Simulation summary

Cu$_{2}$Ga$_{4}$P$_{2}$SeS$_{3}$ (space group C2, #5) by DFT-HSE06 -> ρ$_{calc}$ 4.459 g/cm3, avg. NN distance r$_{NN}$ 2.334 angstrom, a 5.400 angstrom, cell parameter along the b axis 16.43 angstrom, unit-cell parameter c 5.400 angstrom, conventional-cell β 90.28 °
VFe$_{2}$Sn$_{2}$Pb (space group Cmmm, #65) by PET-OMat-S (machine-learned potential) -> cell volume per atom 19.1 Å³ per atom
BaIrCu (space group C2/m, #12), (100)-oriented surface, 10.6 Å film by DFT-HSE06 -> mean density of states in a window of roughly ±0.2 eV centred on E$_{F}$ 0.345 states/eV per atom
Sc$_{2}$Ru$_{12}$P$_{7}$ (space group P-6, #174) by DFT-r2SCAN -> a 9.290 angstrom, unit-cell parameter c 3.889 angstrom